Na$_6$CoF$_8$ [Fm$\bar{3}$m] / HSE06 / calculated VBM–CBM gap 5.2 eV